{"compound": "amorphous indium gallium zinc oxide with an atomic ratio of In:Ga:Zn = 5:1:6", "system": "O atom (bonded to 1 In and 3 Zn at 1.95 to 2.35 Å), no defects, quench #7", "method": "r²SCAN with semicore states", "remark": "such values missed their lab check; a learned potential made the glass", "¹⁷O C_Q [MHz]": 3.76}
{"compound": "amorphous Ga-Zn-O with Ga:Zn = 1:2", "system": "O atom (bonded to 1 Ga and 2 Zn; 2.84 Å from the defect) at an O vacancy (charge +2; the missing O was bonded to 4 Zn; nearest metals Zn at 2.2 Å, Zn at 2.6 Å, Zn at 2.8 Å, Ga at 3.1 Å and Zn at 3.3 Å)", "method": "r2SCAN", "remark": "such values missed their lab check; a learned potential made the glass; includes a lasting rearrangement of the glass", "¹⁷O C_Q [MHz]": 5.18, "quadrupole asymmetry parameter η": 0.51}
{"compound": "amorphous In-Ga-Zn oxide (In:Ga:Zn = 1:4:1)", "system": "O atom (bonded to 2 Ga and 2 Zn; 2.92 Å from the defect) at an O vacancy holding two H (charge +2; as one H on metal and a hydroxyl; the missing O was bonded to 3 Ga and 1 Zn; nearest metals Ga at 1.8 Å, Ga at 2.0 Å, Ga at 2.4 Å, Zn at 2.7 Å and Ga at 3.5 Å)", "method": "HSE06 on r²SCAN geometries", "remark": "such values missed their lab check; a learned potential made the glass", "¹⁷O C_Q [MHz]": 3.21}
{"compound": "amorphous Ga-Zn-O with Ga:Zn = 1:1", "system": "O atom (neighbours Ga at 1.83 Å (which has 4 O), Zn at 1.95 Å (4 O), Zn at 1.96 Å (4 O); 3.17 Å from the defect) at an O vacancy holding one H (charge -1; as H on metal; the missing O was bonded to 2 Ga and 1 Zn; nearest metals Ga at 1.8 Å, Ga at 1.8 Å, Zn at 2.4 Å, Zn at 3.0 Å and Zn at 3.3 Å)", "method": "HSE06 on r²SCAN geometries", "remark": "such values missed their lab check; a learned potential made the glass; metals trap two of the electrons; the sign means little, as η is near 1", "¹⁷O C_Q [MHz]": -2.49, "quadrupole asymmetry parameter η": 0.93}
{"compound": "amorphous indium gallium zinc oxide with an atomic ratio of In:Ga:Zn = 1:1:2", "system": "O atom (bonded to 1 Ga and 3 Zn; 3.60 Å from the defect) at interstitial H (charge -1; as a hydroxyl; nearest metals Zn at 2.4 Å, Zn at 2.5 Å, Zn at 2.5 Å, Ga at 2.5 Å and Zn at 2.9 Å)", "method": "LAK on r²SCAN geometries", "remark": "such values missed their lab check; a learned potential made the glass; it may ionize in a larger cell; metals trap two of the electrons, and in HSE06 such forms are almost never as stable as charge +1", "¹⁷O C_Q [MHz]": -2.55}
{"compound": "amorphous indium gallium zinc oxide with an atomic ratio of In:Ga:Zn = 2:1:3", "system": "O atom (bonded to 3 In and 1 Zn; 4.00 Å from the defect) at interstitial H (charge +1; as a hydroxyl; nearest metals In at 2.5 Å, In at 2.6 Å, Ga at 2.6 Å, Zn at 2.7 Å and In at 2.7 Å)", "method": "HSE06 on r²SCAN geometries", "remark": "such values missed their lab check; a learned potential made the glass", "¹⁷O C_Q [MHz]": 2.44}
{"compound": "amorphous Ga2O3", "system": "O atom (bonded to 3 Ga; 3.99 Å from the defect) at an O vacancy holding two H (charge +2; as one H on metal and a hydroxyl; the missing O was bonded to 3 Ga; nearest metals Ga at 1.8 Å, Ga at 1.9 Å, Ga at 2.3 Å, Ga at 3.0 Å and Ga at 3.7 Å)", "method": "LAK on r²SCAN geometries", "remark": "such values missed their lab check; a learned potential made the glass", "¹⁷O C_Q [MHz]": 3.89}
{"compound": "amorphous Ga-Zn oxide (Ga:Zn = 5:1)", "system": "O atom (bonded to 4 Ga at 1.87 to 2.23 Å), defect-free, quenched sample 8", "method": "r²SCAN with semicore states", "remark": "such values missed their lab check; a learned potential made the glass", "¹⁷O C_Q [MHz]": 4.36}
{"compound": "amorphous In-Zn-O with In:Zn = 5:1", "system": "O atom (bonded to 3 In; 3.72 Å from the defect) at interstitial H (charge +1; as a hydroxyl; nearest metals In at 2.4 Å, In at 2.6 Å, Zn at 2.8 Å, In at 2.8 Å and In at 2.8 Å)", "method": "LAK on r²SCAN geometries", "remark": "such values missed their lab check; a learned potential made the glass", "¹⁷O C_Q [MHz]": 4.55}
{"compound": "amorphous indium gallium zinc oxide with an atomic ratio of In:Ga:Zn = 1:3:6", "system": "O atom (bonded to 2 Ga and 2 Zn; 2.73 Å from the defect) at an O vacancy (charge +2; the missing O was bonded to 1 Ga and 3 Zn; nearest metals Zn at 2.3 Å, Zn at 2.5 Å, Zn at 2.6 Å, Ga at 2.8 Å and Zn at 3.2 Å)", "method": "r2SCAN", "remark": "such values missed their lab check; a learned potential made the glass; includes a lasting rearrangement of the glass", "¹⁷O C_Q [MHz]": 3.87, "quadrupole asymmetry parameter η": 0.34}
{"compound": "amorphous indium gallium zinc oxide with an atomic ratio of In:Ga:Zn = 2:3:1", "system": "O atom (bonded to 1 In and 2 Ga; to 2 In and 2 Ga without the defect; 3.85 Å from the defect) at an O vacancy (charge +2; the missing O was bonded to 2 In and 1 Ga; nearest metals In at 2.1 Å, In at 2.4 Å, Ga at 2.8 Å, Ga at 3.1 Å and Zn at 3.3 Å)", "method": "LAK on r²SCAN geometries", "remark": "such values missed their lab check; a learned potential made the glass; includes a lasting rearrangement of the glass", "¹⁷O C_Q [MHz]": 4.69}
{"compound": "amorphous In-Ga-Zn oxide (In:Ga:Zn = 1:1:4)", "system": "O atom (bonded to 1 In, 1 Ga and 2 Zn; 3.64 Å from the defect) at an O vacancy (charge +2; the missing O was bonded to 1 In, 1 Ga and 2 Zn; nearest metals Zn at 2.1 Å, Zn at 2.3 Å, Ga at 2.3 Å, In at 2.6 Å and Ga at 2.9 Å)", "method": "r2SCAN", "remark": "such values missed their lab check; a learned potential made the glass; the sign means little, as η is near 1", "¹⁷O C_Q [MHz]": -2.40, "quadrupole asymmetry parameter η": 0.90}
{"compound": "amorphous Ga-Zn-O with Ga:Zn = 2:1", "system": "O atom (neighbours Ga at 1.85 Å (which has 4 O), Ga at 1.87 Å (5 O), Zn at 1.98 Å (4 O); 3.85 Å from the defect) at interstitial H (charge -1; as H on metal; nearest metals Ga at 1.6 Å, Ga at 2.0 Å, Ga at 2.5 Å, Ga at 3.1 Å and Zn at 3.4 Å)", "method": "r2SCAN", "remark": "such values missed their lab check; a learned potential made the glass; usually not the lowest form at this charge", "¹⁷O C_Q [MHz]": 2.74, "quadrupole asymmetry parameter η": 0.80}
{"compound": "amorphous In-Ga-O with In:Ga = 1:1", "system": "O atom (bonded to 3 In and 1 Ga; 3.24 Å from the defect) at an O vacancy holding one H (charge -1; as H on metal; the missing O was bonded to 2 In and 2 Ga; nearest metals Ga at 1.9 Å, In at 2.1 Å, In at 2.2 Å, Ga at 2.3 Å and Ga at 3.6 Å)", "method": "r2SCAN", "remark": "such values missed their lab check; a learned potential made the glass; metals trap two of the electrons, and in HSE06 such forms are almost never as stable as charge +1", "¹⁷O C_Q [MHz]": -3.92, "quadrupole asymmetry parameter η": 0.84}
{"compound": "amorphous indium gallium zinc oxide with an atomic ratio of In:Ga:Zn = 2:1:1", "system": "O atom (bonded to 1 In, 1 Ga and 2 Zn; 3.40 Å from the defect) at interstitial H (charge -1; as H on metal; nearest metals In at 1.8 Å, In at 1.9 Å, Zn at 2.7 Å, Zn at 3.0 Å and In at 3.2 Å)", "method": "LAK on r²SCAN geometries", "remark": "such values missed their lab check; a learned potential made the glass; usually not the lowest form at this charge", "¹⁷O C_Q [MHz]": 3.60}
{"compound": "amorphous In-Zn-O with In:Zn = 1:2", "system": "O atom (neighbours Zn at 1.97 Å (which has 4 O), In at 2.08 Å (4 O), In at 2.16 Å (5 O), In at 2.55 Å (6 O); 3.02 Å from the defect) at interstitial H (charge -1; as H on metal; nearest metals Zn at 1.7 Å, In at 2.0 Å, Zn at 2.7 Å, In at 2.8 Å and Zn at 2.9 Å)", "method": "r2SCAN", "remark": "such values missed their lab check; a learned potential made the glass; usually not the lowest form at this charge; includes a lasting rearrangement of the glass; the sign means little, as η is near 1", "¹⁷O C_Q [MHz]": 1.40, "quadrupole asymmetry parameter η": 0.95}
{"compound": "amorphous InGaZnO4", "system": "O atom (bonded to 2 In and 1 Zn; 3.73 Å from the defect) at an O vacancy holding one H (charge -1; as H on metal; the missing O was bonded to 3 In and 1 Zn; nearest metals In at 2.1 Å, In at 2.1 Å, In at 2.4 Å, Zn at 2.4 Å and Zn at 3.0 Å)", "method": "r2SCAN", "remark": "such values missed their lab check; a learned potential made the glass; it may ionize in a larger cell; metals trap two of the electrons, and in HSE06 such forms are almost never as stable as charge +1", "¹⁷O C_Q [MHz]": 4.85, "quadrupole asymmetry parameter η": 0.59}
{"compound": "amorphous In-Ga-O with In:Ga = 2:1", "system": "O atom (bonded to 4 In; 3.87 Å from the defect) at an O vacancy (charge 0; the missing O was bonded to 2 In and 1 Ga; nearest metals In at 1.6 Å, Ga at 1.7 Å, In at 2.6 Å, In at 3.3 Å and In at 3.6 Å)", "method": "HSE06 on r²SCAN geometries", "remark": "such values missed their lab check; a learned potential made the glass", "¹⁷O C_Q [MHz]": -2.14}
{"compound": "amorphous In-Ga-O with In:Ga = 1:5", "system": "O atom (bonded to 1 In and 2 Ga; 3.01 Å from the defect) at interstitial H (charge -1; as H on metal; nearest metals Ga at 1.6 Å, Ga at 1.9 Å, Ga at 2.6 Å, Ga at 2.9 Å and Ga at 3.0 Å)", "method": "HSE06 on r²SCAN geometries", "remark": "such values missed their lab check; a learned potential made the glass; usually not the lowest form at this charge", "¹⁷O C_Q [MHz]": 6.22}
{"compound": "amorphous indium gallium zinc oxide with an atomic ratio of In:Ga:Zn = 3:2:1", "system": "O atom (bonded to 2 In, 1 Ga and 1 Zn at 1.93 to 2.27 Å), no defects, quench #7", "method": "LAK on r²SCAN geometries", "remark": "such values missed their lab check; a learned potential made the glass", "¹⁷O C_Q [MHz]": 2.99}
{"compound": "amorphous indium gallium zinc oxide with an atomic ratio of In:Ga:Zn = 4:1:1", "system": "O atom (bonded to 3 In; 3.67 Å from the defect) at interstitial H (charge -1; as H on metal; nearest metals Zn at 1.6 Å, In at 2.4 Å, Ga at 2.9 Å, In at 3.0 Å and In at 3.0 Å)", "method": "r2SCAN", "remark": "such values missed their lab check; a learned potential made the glass; usually not the lowest form at this charge", "¹⁷O C_Q [MHz]": 4.89, "quadrupole asymmetry parameter η": 0.53}
{"compound": "amorphous In-Ga-O with In:Ga = 1:2", "system": "O atom (bonded to 1 In and 2 Ga at 1.85 to 2.27 Å), no defects, quench #6", "method": "r²SCAN with semicore states", "remark": "such values missed their lab check; a learned potential made the glass", "¹⁷O C_Q [MHz]": 5.15}
{"compound": "amorphous In-Zn-O with In:Zn = 1:1", "system": "O atom (bonded to 3 In and 1 Zn; 3.23 Å from the defect) at an O vacancy with one H 4.2 Å away (charge +1; as H on metal; the missing O was bonded to 3 In and 1 Zn; the metals nearest to the vacant site are In at 2.0 Å, In at 2.3 Å, In at 2.5 Å, Zn at 2.6 Å and Zn at 2.6 Å)", "method": "LAK on r²SCAN geometries", "remark": "such values missed their lab check; a learned potential made the glass", "¹⁷O C_Q [MHz]": 2.15}
{"compound": "amorphous In-Ga-O with In:Ga = 3:1", "system": "O atom (bonded to 3 In; to 4 In without the defect; 1.98 Å from the defect) at an O vacancy (charge +2; the missing O was bonded to 3 In; nearest metals In at 2.2 Å, In at 2.3 Å, In at 2.4 Å, Ga at 3.6 Å and Ga at 3.8 Å)", "method": "r2SCAN", "remark": "such values missed their lab check; a learned potential made the glass; includes a lasting rearrangement of the glass", "¹⁷O C_Q [MHz]": 6.46, "quadrupole asymmetry parameter η": 0.13}